Calculated properties

Ba3ZrNb2O9 (barium zirconium niobium oxide) [No. 164] / r2SCAN / phonon free energy at 50 K 55 meV atom⁻¹ / phonon free energy at 100 K 53 meV atom⁻¹ / phonon free energy at 200 K 41 meV atom⁻¹ / phonon free energy at 298 K 22 meV atom⁻¹ / phonon free energy at 600 K -77 meV atom⁻¹ / phonon free energy at 1000 K -265 meV atom⁻¹
ordered PtSe1.5S0.5 [No. 164] / r²SCAN+rVV10 / phonon free energy at 50 K 34 meV atom⁻¹ / phonon free energy at 100 K 31 meV atom⁻¹ / phonon free energy at 200 K 13 meV atom⁻¹ / phonon free energy at 298 K -15 meV atom⁻¹ / phonon free energy at 600 K -142 meV atom⁻¹ / phonon free energy at 1000 K -371 meV atom⁻¹
GdAl3(BO3)4 [R32] / r2SCAN / phonon free energy at 50 K 108 meV atom⁻¹ / phonon free energy at 100 K 108 meV atom⁻¹ / phonon free energy at 200 K 103 meV atom⁻¹ / phonon free energy at 298 K 93 meV atom⁻¹ / phonon free energy at 600 K 36 meV atom⁻¹ / phonon free energy at 1000 K -90 meV atom⁻¹
EuSn intermetallic [No. 63] / r2SCAN / phonon free energy at 50 K 15 meV atom⁻¹ / phonon free energy at 100 K 6 meV atom⁻¹ / phonon free energy at 200 K -26 meV atom⁻¹ / phonon free energy at 298 K -70 meV atom⁻¹ / phonon free energy at 600 K -250 meV atom⁻¹ / phonon free energy at 1000 K -550 meV atom⁻¹
rocksalt CsF [No. 225] / r2SCAN / phonon free energy at 50 K 18 meV atom⁻¹ / phonon free energy at 100 K 10 meV atom⁻¹ / phonon free energy at 200 K -21 meV atom⁻¹ / phonon free energy at 298 K -63 meV atom⁻¹ / phonon free energy at 600 K -237 meV atom⁻¹ / phonon free energy at 1000 K -528 meV atom⁻¹
β-HfNBr [No. 166] / r²SCAN+rVV10 / phonon free energy at 50 K 53 meV atom⁻¹ / phonon free energy at 100 K 50 meV atom⁻¹ / phonon free energy at 200 K 35 meV atom⁻¹ / phonon free energy at 298 K 12 meV atom⁻¹ / phonon free energy at 600 K -98 meV atom⁻¹ / phonon free energy at 1000 K -301 meV atom⁻¹
RbNa(NH2)2 [No. 62] / r²SCAN+rVV10 / phonon free energy at 50 K 168 meV atom⁻¹ / phonon free energy at 100 K 165 meV atom⁻¹ / phonon free energy at 200 K 154 meV atom⁻¹ / phonon free energy at 298 K 137 meV atom⁻¹ / phonon free energy at 600 K 54 meV atom⁻¹ / phonon free energy at 1000 K -101 meV atom⁻¹
ordered Ba0.5Sr0.5Te [No. 166] / r²SCAN+rVV10 / phonon free energy at 50 K 15 meV atom⁻¹ / phonon free energy at 100 K 7 meV atom⁻¹ / phonon free energy at 200 K -25 meV atom⁻¹ / phonon free energy at 298 K -68 meV atom⁻¹ / phonon free energy at 600 K -247 meV atom⁻¹ / phonon free energy at 1000 K -545 meV atom⁻¹
Bi8Se9 (bismuth selenide) [No. 166] / r²SCAN+rVV10 / phonon free energy at 50 K 16 meV atom⁻¹ / phonon free energy at 100 K 8 meV atom⁻¹ / phonon free energy at 200 K -23 meV atom⁻¹ / phonon free energy at 298 K -67 meV atom⁻¹ / phonon free energy at 600 K -244 meV atom⁻¹ / phonon free energy at 1000 K -539 meV atom⁻¹
Cu2ZnSiSeS3 [No. 8] / r2SCAN / phonon free energy at 50 K 41 meV atom⁻¹ / phonon free energy at 100 K 37 meV atom⁻¹ / phonon free energy at 200 K 21 meV atom⁻¹ / phonon free energy at 298 K -5 meV atom⁻¹ / phonon free energy at 600 K -126 meV atom⁻¹ / phonon free energy at 1000 K -345 meV atom⁻¹
Ba2CaWO6 (barium calcium tungsten oxide) [No. 12] / r2SCAN / phonon free energy at 50 K 55 meV atom⁻¹ / phonon free energy at 100 K 52 meV atom⁻¹ / phonon free energy at 200 K 38 meV atom⁻¹ / phonon free energy at 298 K 15 meV atom⁻¹ / phonon free energy at 600 K -92 meV atom⁻¹ / phonon free energy at 1000 K -290 meV atom⁻¹
Ba6PtTi5O18 (barium platinum titanium oxide) [No. 156] / r2SCAN / phonon free energy at 50 K 59 meV atom⁻¹ / phonon free energy at 100 K 57 meV atom⁻¹ / phonon free energy at 200 K 46 meV atom⁻¹ / phonon free energy at 298 K 27 meV atom⁻¹ / phonon free energy at 600 K -69 meV atom⁻¹ / phonon free energy at 1000 K -252 meV atom⁻¹
AgMg2GaSe4 (silver magnesium gallium selenide) [No. 121] / r²SCAN+rVV10 / phonon free energy at 50 K 30 meV atom⁻¹ / phonon free energy at 100 K 25 meV atom⁻¹ / phonon free energy at 200 K 3 meV atom⁻¹ / phonon free energy at 298 K -30 meV atom⁻¹ / phonon free energy at 600 K -173 meV atom⁻¹ / phonon free energy at 1000 K -422 meV atom⁻¹
Mg2GaO2(BO3) [Pbam] / r2SCAN / phonon free energy at 50 K 90 meV atom⁻¹ / phonon free energy at 100 K 90 meV atom⁻¹ / phonon free energy at 200 K 85 meV atom⁻¹ / phonon free energy at 298 K 74 meV atom⁻¹ / phonon free energy at 600 K 10 meV atom⁻¹ / phonon free energy at 1000 K -127 meV atom⁻¹
Ca2Mg2As2O [I4/mmm] / r2SCAN / phonon free energy at 50 K 41 meV atom⁻¹ / phonon free energy at 100 K 39 meV atom⁻¹ / phonon free energy at 200 K 25 meV atom⁻¹ / phonon free energy at 298 K 2 meV atom⁻¹ / phonon free energy at 600 K -112 meV atom⁻¹ / phonon free energy at 1000 K -321 meV atom⁻¹
Ag6SiO4(SeO4) [No. 141] / r2SCAN / phonon free energy at 50 K 57 meV atom⁻¹ / phonon free energy at 100 K 53 meV atom⁻¹ / phonon free energy at 200 K 36 meV atom⁻¹ / phonon free energy at 298 K 11 meV atom⁻¹ / phonon free energy at 600 K -104 meV atom⁻¹ / phonon free energy at 1000 K -312 meV atom⁻¹
La2ScVO6 (lanthanum scandium vanadium oxide) [No. 14] / r²SCAN+U / phonon free energy at 50 K 59 meV atom⁻¹ / phonon free energy at 100 K 57 meV atom⁻¹ / phonon free energy at 200 K 47 meV atom⁻¹ / phonon free energy at 298 K 30 meV atom⁻¹ / phonon free energy at 600 K -63 meV atom⁻¹ / phonon free energy at 1000 K -242 meV atom⁻¹
BaTeS3 [Pnma] / r²SCAN+rVV10 / phonon free energy at 50 K 29 meV atom⁻¹ / phonon free energy at 100 K 23 meV atom⁻¹ / phonon free energy at 200 K 0.0 meV atom⁻¹ / phonon free energy at 298 K -35 meV atom⁻¹ / phonon free energy at 600 K -182 meV atom⁻¹ / phonon free energy at 1000 K -437 meV atom⁻¹
BaY2Si2O7F2 [P-1] / r2SCAN / phonon free energy at 50 K 74 meV atom⁻¹ / phonon free energy at 100 K 73 meV atom⁻¹ / phonon free energy at 200 K 63 meV atom⁻¹ / phonon free energy at 298 K 47 meV atom⁻¹ / phonon free energy at 600 K -37 meV atom⁻¹ / phonon free energy at 1000 K -203 meV atom⁻¹
RbC4O2N2H3S [C2/m] / r2SCAN / phonon free energy at 50 K 164 meV atom⁻¹ / phonon free energy at 100 K 162 meV atom⁻¹ / phonon free energy at 200 K 153 meV atom⁻¹ / phonon free energy at 298 K 139 meV atom⁻¹ / phonon free energy at 600 K 74 meV atom⁻¹ / phonon free energy at 1000 K -54 meV atom⁻¹
GaP3O9 [No. 14] / r2SCAN / phonon free energy at 50 K 102 meV atom⁻¹ / phonon free energy at 100 K 100 meV atom⁻¹ / phonon free energy at 200 K 94 meV atom⁻¹ / phonon free energy at 298 K 82 meV atom⁻¹ / phonon free energy at 600 K 14 meV atom⁻¹ / phonon free energy at 1000 K -125 meV atom⁻¹
Rb2YPuO6 (rubidium yttrium plutonium oxide) [No. 225] / r2SCAN / phonon free energy at 50 K 49 meV atom⁻¹ / phonon free energy at 100 K 47 meV atom⁻¹ / phonon free energy at 200 K 33 meV atom⁻¹ / phonon free energy at 298 K 11 meV atom⁻¹ / phonon free energy at 600 K -98 meV atom⁻¹ / phonon free energy at 1000 K -299 meV atom⁻¹
C2H3KN8O2 [No. 2] / r²SCAN+rVV10 / phonon free energy at 50 K 163 meV atom⁻¹ / phonon free energy at 100 K 162 meV atom⁻¹ / phonon free energy at 200 K 154 meV atom⁻¹ / phonon free energy at 298 K 143 meV atom⁻¹ / phonon free energy at 600 K 84 meV atom⁻¹ / phonon free energy at 1000 K -35 meV atom⁻¹
Cs4Pa3O10 (cesium protactinium oxide) [No. 139] / r2SCAN / phonon free energy at 50 K 40 meV atom⁻¹ / phonon free energy at 100 K 37 meV atom⁻¹ / phonon free energy at 200 K 19 meV atom⁻¹ / phonon free energy at 298 K -7 meV atom⁻¹ / phonon free energy at 600 K -131 meV atom⁻¹ / phonon free energy at 1000 K -353 meV atom⁻¹